DFT results

When Ag4O8STe [C2/c] is calculated with r2SCAN meta-GGA, the calculated density is 6.14 g/cm3, the ΔE vs. competing phases is 34 meV per atom and the cohesion energy is 3.62 eV atom⁻¹.

When the (111) surface plane of Ta2Ir5Pd intermetallic [P4/mmm] is calculated with r2SCAN meta-GGA, the γ_surf is 3.01 J m⁻².

When lithium beryllium gallium arsenide (LiBeGa4As5) [I-4] is calculated with r2SCAN meta-GGA, the calculated density is 4.98 g/cm3, the ΔE vs. competing phases is 37 meV per atom and the cohesion energy is 3.28 eV atom⁻¹.

When As4Cu6Li2Mg2Na2S13 [I222] is calculated with HSE06 hybrid DFT, the theoretical band gap Eg is 2.43 eV.

When calcium gold carbide (Ca2AuC8) [R-3m] is calculated with r2SCAN meta-GGA, the magnetization M is 0.00 Bohr magnetons per atom.

We ran r2SCAN meta-GGA on MgTaOsIr intermetallic [F-43m] and found that its calculated density is 15.98 g/cm3, its ΔE vs. competing phases is -20 meV per atom and its cohesion energy is 6.77 eV atom⁻¹.

We ran SCAN on AlBe2CuHgTe5 [C222] and found that its mean atomic volume is 26.5 Å³/atom.

When In26P26SeTc [F-43m] is calculated with r2SCAN+rVV10, the maximum local moment m_max is 2.68 μB and the saturation magnetization is 0.04 T.

We ran r2SCAN meta-GGA on Ti5Ru8Ge3 [Pm-3m] and found that its mean atomic volume is 14.0 Å³/atom.

We ran r2SCAN+rVV10 on lead titanium oxide (PbTi2O6) [C2/m] and found that its incompressibility is 163 GPa.

We ran r2SCAN+U on CCl14Ti6 [Cmce] and found that its ΔEf is -1.72 eV atom⁻¹.

When lithium palladium scandium telluride (LiPd2ScTe2) [R-3m] is calculated with r2SCAN+rVV10, the magnetization M is 0.00 Bohr magnetons per atom.

We ran r2SCAN meta-GGA on lanthanum tantalum oxide (La6TaO12) [R-3] and found that its calculated density is 6.56 g/cm3, its ΔE vs. competing phases is 50 meV per atom, its cohesion energy is 6.98 eV atom⁻¹ and its density of states at the Fermi energy is 0.52 per eV per atom.

When ordered Hf7.5Ti3.5W0.5Mo0.5O24 [Cmm2] is calculated with r2SCANh (remark: the magnetic order is undecided), the maximum local moment m_max is 1.60 μB and the saturation magnetization is 0.03 T.

We ran r2SCAN meta-GGA on TiNbTc intermetallic [I4mm] and found that its ΔEf is -0.38 eV atom⁻¹.

We ran r2SCAN meta-GGA on Ag7F48FeSrV7 [C2/m] (remark: the magnetic order is undecided) and found that its maximum local moment m_max is 3.34 μB, its saturation magnetization is 0.05 T and its energy gain of the FM state over the most stable alternative spin configuration is 0.0 meV per magnetic atom.